{"compound": "calcium titanium nitride (Ca3TiN3)", "space_group": "Cmcm", "method": "PBEsol", "electronic DOS in a window of about ±0.4 eV centered on the Fermi energy [states/eV per atom]": 0.222}
{"compound": "yttrium ruthenium silicide (YRu4Si6)", "space_group": "I-42m", "system": "under uniaxial strain of -1.5% in the [110] direction", "method": "r2SCAN", "electronic DOS in a window of about ±0.4 eV centered on the Fermi energy [states/eV per atom]": 0.345, "strain-induced change in total energy [meV atom⁻¹]": 2.408, "stress along the uniaxial loading direction (positive for tension) [GPa]": -3.239}
{"compound": "ordered Si3.5Ge0.5C3", "space_group": "R3m", "system": "under 2 GPa pressure", "method": "r²SCAN+rVV10", "remark": "doubtful: the average over energy may be far from the value at the Fermi level itself, and can even change the other way", "electronic DOS in a window of about ±0.4 eV centered on the Fermi energy [states/eV per atom]": 0.110}
{"compound": "scandium cobalt carbide (ScCo2C)", "space_group": "P6222", "system": "under 10 GPa pressure", "method": "PBEsol", "electronic DOS in a window of about ±0.4 eV centered on the Fermi energy [states/eV per atom]": 0.815}
{"compound": "ordered Hf0.5Ti1.5CoAu", "space_group": "Cm", "system": "under 15 GPa pressure", "method": "PBEsol", "remark": "doubtful: it relaxed to a cell whose proportions differ from the given one's by over 8%", "electronic DOS in a window of about ±0.4 eV centered on the Fermi energy [states/eV per atom]": 0.855}
{"compound": "La-Os-Al compound LaOsAl4", "space_group": "Pmma", "system": "(010)-plane biaxial strain: +2.4%, cell clamped out of plane", "method": "PBEsol", "electronic DOS in a window of about ±0.4 eV centered on the Fermi energy [states/eV per atom]": 0.428, "mean in-plane normal stress in the tension-positive convention [GPa]": 4.475}
{"compound": "ordered Ba2.5Sr0.5LaIn4", "space_group": "I4/mmm", "system": "(100) plane strained biaxially by +1%", "method": "HSE03", "electronic DOS in a window of about ±0.4 eV centered on the Fermi energy [states/eV per atom]": 0.596, "strain-induced change in total energy [meV atom⁻¹]": 1.629, "mean in-plane normal stress in the tension-positive convention [GPa]": 0.694}
{"compound": "chromium bismuth selenide (CrBiSe2)", "space_group": "R-3m", "method": "PBEsol", "electronic DOS in a window of about ±0.4 eV centered on the Fermi energy [states/eV per atom]": 0.354, "maximum phonon frequency at Γ (simulation cell) [1/cm]": 280.5, "maximum atom-resolved spin moment [μ_B]": 2.773}
{"compound": "Fe-Pd compound FePd8", "space_group": "I4/mmm", "system": "ISPIN = 1", "method": "r2SCAN", "electronic DOS in a window of about ±0.4 eV centered on the Fermi energy [states/eV per atom]": 1.792, "total energy with respect to the ferromagnetically initialised solution [meV per Fe atom]": 2631}
{"compound": "vanadium tungsten nitride (V2WN3)", "space_group": "P3", "system": "(0001) plane strained biaxially by +2%", "method": "PBEsol", "electronic DOS in a window of about ±0.4 eV centered on the Fermi energy [states/eV per atom]": 0.647, "strain-induced change in total energy [meV atom⁻¹]": 15.50, "mean in-plane normal stress in the tension-positive convention [GPa]": 12.61}
{"compound": "Mn5Co6Ge", "space_group": "Immm", "method": "r2SCAN", "electronic DOS in a window of about ±0.4 eV centered on the Fermi energy [states/eV per atom]": 0.638, "spin polarization around the Fermi energy [%]": 61.25, "Hill-averaged shear modulus G_H [GPa]": 121.5, "Young's modulus (Voigt–Reuss–Hill average) [GPa]": 304.9, "maximum atom-resolved spin moment [μ_B]": 3.143, "ν (Hill average)": 0.254}
{"compound": "BaSrCdLaTe4", "space_group": "Imma", "system": "Imma ordering, 50% unlike pairs", "method": "r²SCAN+SOC", "remark": "doubtful: the average over energy may be far from the value at the Fermi level itself, and can even change the other way", "electronic DOS in a window of about ±0.4 eV centered on the Fermi energy [states/eV per atom]": 0.464}
{"compound": "Al3B3Sb4As2", "space_group": "P3m1", "method": "PBEsol", "electronic DOS in a window of about ±0.4 eV centered on the Fermi energy [states/eV per atom]": 0.147, "Hill-averaged shear modulus G_H [GPa]": 38.21, "Young's modulus (Voigt–Reuss–Hill average) [GPa]": 97.47, "elastic tensor component C11 [GPa]": 120.3, "elastic tensor component C12 [GPa]": 35.08, "elastic tensor component C13 [GPa]": 44.15}
{"compound": "Y3Al", "space_group": "Pm-3m", "method": "HSE06", "electronic DOS in a window of about ±0.4 eV centered on the Fermi energy [states/eV per atom]": 0.899}
{"compound": "Co-Cu-Ni compound Co6CuNi5", "space_group": "Immm", "method": "r2SCAN", "remark": "doubtful: the average over energy may be far from the value at the Fermi level itself, and can even change the other way", "electronic DOS in a window of about ±0.4 eV centered on the Fermi energy [states/eV per atom]": 0.838}
{"compound": "Ni-Pt-Ag compound Ni3PtAg5", "space_group": "Imm2", "system": "ferromagnetic configuration", "method": "BEEF-vdW", "electronic DOS in a window of about ±0.4 eV centered on the Fermi energy [states/eV per atom]": 0.910, "spin polarization around the Fermi energy [%]": -35.26, "maximum atom-resolved spin moment [μ_B]": 0.394}